Calculated properties

## La3OSc (No. 221)
r2SCAN+rVV10 results
density: 5.97 g/cm³
energy above competing phases: 55 meV/atom
cohesive energy: 5.20 eV/atom
states at Fermi level: 0.81 per eV per atom

## AlGa3N4 (No. 6)
r²SCAN results
density: 5.44 g/cm³
energy above competing phases: 4 meV/atom
cohesive energy: 4.78 eV/atom

## LaSc4Te6 (No. 63)
r²SCAN results
density: 5.78 g/cm³
energy above competing phases: 43 meV/atom
cohesive energy: 4.53 eV/atom
states at Fermi level: 0.52 per eV per atom

## Cd4MgTe5 (No. 82)
r2SCAN+rVV10 results
density: 5.38 g/cm³
energy above competing phases: 2 meV/atom
cohesive energy: 2.58 eV/atom

## Mg5OS4 (No. 119)
r²SCAN results
density: 2.25 g/cm³
energy above competing phases: 116 meV/atom
cohesive energy: 4.14 eV/atom

## FeSiB (C2/m)
r²SCAN results
density: 5.25 g/cm³
energy above competing phases: 58 meV/atom
cohesive energy: 5.35 eV/atom
states at Fermi level: 0.09 per eV per atom

## BiRhSr (No. 14)
r2SCAN+rVV10 results
density: 8.15 g/cm³
energy above competing phases: 62 meV/atom
cohesive energy: 4.06 eV/atom
states at Fermi level: 0.25 per eV per atom

## Bi8Te3 (No. 166)
r2SCAN+rVV10 results
density: 8.85 g/cm³
energy above competing phases: 6 meV/atom
cohesive energy: 2.66 eV/atom
states at Fermi level: 0.06 per eV per atom

## Hg5Pb (No. 59)
r2SCAN+rVV10 results
density: 13.27 g/cm³
cohesive energy: 1.13 eV/atom
states at Fermi level: 0.33 per eV per atom

## Sr2MnMoO6 (I4/mmm)
r²SCAN results
density: 5.72 g/cm³
energy above competing phases: 18 meV/atom
cohesive energy: 5.61 eV/atom
expt.: Sr2MnMoO6 ((NH4)3FeF6 type, Fm-3m): density = 5.516 g/cm³ (X-ray density)

## vanadium(III) sulphate (No. 14)
r2SCAN+U results
density: 3.09 g/cm³
energy above competing phases: -71 meV/atom

## eta-CFe6W6
r²SCAN results
density: 14.40 g/cm³
energy above competing phases: 76 meV/atom
cohesive energy: 6.37 eV/atom
states at Fermi level: 0.59 per eV per atom

## AlZn7 (No. 187)
r2SCAN+rVV10 results
density: 6.92 g/cm³
energy above competing phases: 32 meV/atom
cohesive energy: 1.91 eV/atom
states at Fermi level: 0.21 per eV per atom

## Cu3FeNa4O8 (No. 10)
r2SCANh results
density: 4.48 g/cm³
energy above competing phases: 25 meV/atom

## Ba3Sn2N2 (P21/m)
r²SCAN results
density: 5.50 g/cm³
energy above competing phases: 77 meV/atom
cohesive energy: 3.85 eV/atom
states at Fermi level: 0.18 per eV per atom

## AlGa3La3 (No. 12)
r2SCAN+rVV10 results
density: 6.03 g/cm³
energy above competing phases: 17 meV/atom
cohesive energy: 4.32 eV/atom
states at Fermi level: 0.58 per eV per atom

## MgTh (No. 129)
PBEsol results
density: 7.82 g/cm³
energy above competing phases: 48 meV/atom
states at Fermi level: 0.81 per eV per atom

## Ba6O42Ta9Ti7 (No. 143)
r²SCAN results
density: 6.80 g/cm³
energy above competing phases: 7 meV/atom
cohesive energy: 7.00 eV/atom
states at Fermi level: 0.08 per eV per atom

## Mg3TeSe2 (C2/c)
r²SCAN results
density: 4.42 g/cm³
energy above competing phases: 60 meV/atom
cohesive energy: 3.35 eV/atom

## C4Nb3Sc (No. 65)
r²SCAN results
density: 6.74 g/cm³
energy above competing phases: -5 meV/atom
cohesive energy: 7.44 eV/atom
states at Fermi level: 0.29 per eV per atom

## CdMgSe2 (No. 33)
r²SCAN results
density: 4.44 g/cm³
cohesive energy: 3.08 eV/atom

## PtSSe (No. 156)
r2SCAN+rVV10 results
density: 8.55 g/cm³
energy above competing phases: 11 meV/atom
cohesive energy: 4.40 eV/atom

## Cl3InNa (No. 162)
r2SCAN+rVV10 results
density: 2.64 g/cm³
energy above competing phases: 40 meV/atom
cohesive energy: 3.14 eV/atom

## Lu2MgO4 (No. 63)
r²SCAN results
density: 8.39 g/cm³
energy above competing phases: 219 meV/atom
cohesive energy: 6.49 eV/atom